formula & symmetry & system & method & remark & result \\
\hline
aqueous-phase hydrolysis of the Si-C linkage by H$_{3}$O⁺ in the Si(CH$_{3}$)(OH)$_{2}$-CH$_{3}$ cluster representing a low-κ organosilicate dielectric & - & 3 further explicit waters, etchant at 1 mol/L, dissociative path & PBE0-D3(BJ)/SMD//B3LYP-D4 & this method missed its lab check; no saddle was found, so a constrained structure stands in for it; probably too high, as the hydronium must stay beside the bond & Gibbs free energy of TS2 (Si–O bond formation) relative to the separated reactants at 25 °C 112.7 kJ mol⁻¹ \\
bare Au(111) & - & Cl atom (bonded to 3 Au of the surface) of the adsorbed product of the step SiH2Cl2 → SiH2Cl* + Cl*, coverage 0.86 per nm² & RPBE ΔSCF on r2SCAN+rVV10 geometries & its lab check passed, but had no case like this; the real surface's full reconstruction is left out; the product may have lower forms & BE(Cl 2p3/2) relative to the Fermi edge with single-line experimental calibration 197.51 eV \\
4H-silicon carbide & - & arsenic-chlorine pair (AsSi–ClC), 4H polytype, charge -1, spin 1/2, on the hexagonal site of C and the hexagonal site of Si, about C1 symmetry, nucleus: C with 4 Si at 1.84 to 1.89 Å, 1.84 Å from the atom with the most spin & PBEsol on HSE06 geometries & - & carbon-13 contact hyperfine coupling 24.0 MHz; ¹³C anisotropic hyperfine parameter b (A∥ = a + 2b) 2.01 MHz; ∫(ρ↑ − ρ↓) dV over the atom's Voronoi cell 0.029 electrons \\
the reaction H2* → 2 H* on Mo(110) precovered with 6.2 I per nm² & - & 1.12 nm² cell & harmonic transition-state theory on RPBE//rev-vdW-DF2 & - & log10 k$_{b}$ (s⁻¹ per site, unit coverages) at 300 °C 5.0; decadic logarithm of the reactive sticking coefficient at 300 °C in the absence of blocking by the layer -3.1 \\
corundum-type gallium oxide & - & nickel interstitial (Ni$_{i}$), charge +2, 2 unpaired electrons, no free-carrier scattering, 1e20 defects/cm³, averaged over directions & HSE06 (partly with r2SCAN force constants) + T-matrix and Boltzmann transport & the same calculation in r2SCAN missed its lab check on dopants that give free carriers; the defect's scattering is probably a little low; leaves out scattering by the defect's spin or reorientation & phonon thermal conductivity k$_{ph}$ at 300 K for a Casimir length of 20 nm 4.89 W/m·K; phonon thermal conductivity k$_{ph}$ at 300 K for a Casimir length of 100 nm 7.05 W/m·K; phonon thermal conductivity k$_{ph}$ at 300 K for a Casimir length of 1000 nm 10.1 W/m·K \\
OH-terminated m-ZrO$_{2}$(001) (7.5 bridging OH nm⁻²) & - & Si atom (in C3H9Si; bonded to 3 C, and to O of the surface) of the adsorbed product of the step O-H* + SiMe3(NMe2) → O-SiMe3* + HNMe2, coverage 0.93 per nm² & r2SCAN ΔSCF on r2SCAN+rVV10 geometries & not checked against measurements; the product may have lower forms & Si 2p3/2 BE shift relative to gas-phase TMSDMA (Si bonded to N and 3 C) -0.36 eV; ΔE$_{IS}$(Si 2p3/2) relative to Si bonded to N and 3 C in gaseous (dimethylamino)trimethylsilane 0.61 eV; ΔBE_final(Si 2p3/2) vs. Si bonded to N and 3 C in gas-phase SiMe3(NMe2) -0.97 eV \\
indium phosphide & - & germanium substituting for phosphorus (GeP), charge 0, spin 1/2, about C1 symmetry, nucleus: P with 4 In at 2.55 to 2.57 Å, 4.25 Å from the atom with the most spin & DD-PBE0 on HSE06 geometries & sensitive to the k-mesh & ∫(ρ↑ − ρ↓) dV over the atom's Voronoi cell 0.043 electrons \\
rutile germanium dioxide & P4$_{2}$/mnm & vanadium substituting for germanium, net spin 1 μB at charge 0 and 2 μB at charge -1 & HISS & such barriers missed their lab check, and real ones can be far lower & classical barrier to electron trapping by the defect in charge state 0, from configuration-coordinate curves 0.36 eV; Marcus-theory energy barrier to electron capture, initial charge 0 0.36 eV; classical hole-capture energy barrier from the crossing of the configuration-coordinate curves, initial charge -1 0.93 eV; Marcus hole-capture barrier, q = -1 0.89 eV \\
gas-phase dissociative ionization e⁻ + Mo(CO)5(py) → Mo(CO)4(py) + CO⁺ + 2 e⁻ & - & py: pyridine & ωB97M-V//ωB97X-D3(BJ) & not checked against measurements & thermochemical reaction threshold ΔE(0 K) 15.68 eV \\
cubic boron arsenide & - & scandium substituting for boron (ScB), net spin 1 μB at charge +1 and 0 μB at charge 0 & HSE06 & it has rearranged away from the named sites & ΔQ (+1/0) 5.02 amu^½ Å; ΔR$_{max}$ between charge states +1 and 0 0.56 angstrom \\
gaseous IrCp(NCMe) & - & name: (acetonitrile)(cyclopentadienyl)iridium & G0W0@ωB97X-D3(BJ)//ωB97X-D3(BJ) & not checked against measurements & E$_{B}$ of occupied level 1 (numbered from the HOMO, degenerate levels grouped) 7.8 eV; E$_{B}$ of occupied level 2 (numbered from the HOMO, degenerate levels grouped) 8.1 eV; E$_{B}$ of occupied level 3 (numbered from the HOMO, degenerate levels grouped) 8.3 eV; E$_{B}$ of occupied level 4 (numbered from the HOMO, degenerate levels grouped) 10.1 eV; E$_{B}$ of occupied level 5 (numbered from the HOMO, degenerate levels grouped) 10.8 eV; E$_{B}$ of occupied level 6 (numbered from the HOMO, degenerate levels grouped) 11.7 eV \\
unsupported 6-cation-layer slab model of the rutile (P42/mnm) TiO$_{2}$ (110) surface & - & 2×1 cell, bare, doped with 1 Mg for Ti and 1 O vacancy per 38 Å² cell, dopants in the second cation layer & PBEsol on r2SCAN+rVV10 geometries & the same calculation in r2SCAN+rVV10 missed its lab check & energy of segregation from the centre of the film (negative if favourable) 0.076 eV per Mg \\
N DB (two Si backbonds) + H near the Si$_{3}$N$_{4}$/Si(001) interface & - & 0.6 Å into the Si from interface 1 & HSE06 & one site in one model & net spin polarization N↑ − N↓ in charge state 0 0.00 μ_B \\
amorphous In-Ga-Zn-O (In:Ga:Zn = 2:1:3) & - & In atom (bonded to 6 O; 3.89 Å from the defect) at interstitial H (charge +1; as a hydroxyl; nearest metals Zn at 2.5 Å, Zn at 2.5 Å, Zn at 2.6 Å, In at 2.7 Å and In at 3.2 Å) & r2SCAN & such values missed their lab check, which had only other elements; a learned potential made the glass; includes a lasting rearrangement of the glass & ¹¹⁵In quadrupolar coupling constant C_Q 171 MHz; asymmetry η$_{Q}$ of the quadrupole coupling tensor 0.61 \\
an N dangling bond (backed by three Al) near the interface of Al2O3 on Al0.25Ga0.75N(0001) & - & 1.1 Å into the Al0.25Ga0.75N from interface 2, the N face, (000-1), of Al0.25Ga0.75N against Al2O3, total charge 0, reaction: N-H + H′2 → N-H′ + HH′ & RPBE + transition-state theory with a kT/h prefactor & one path at one site in one model; not checked against measurements & order of magnitude, log10(k/s⁻¹), of the forward rate with zero-point vibrational energy correction at 125 °C -9.0; order of magnitude, log10(k/s⁻¹), of the forward rate with zero-point vibrational energy correction at 400 °C 0.2; log10(k$_{reverse}$ [s⁻¹]) at 125 °C, incl. ZPE -9.0; log10(k$_{reverse}$ [s⁻¹]) at 400 °C, incl. ZPE 0.2 \\
Cu3Al & Pmmn & free-standing 1.16 nm thick (010) film, with the a axis shorter than b, 9 atomic layers, both faces Al/Cu-terminated & PBEsol on rescaled r2SCAN geometries & this method missed its lab check on elements' work functions & electron work function 4.31 eV \\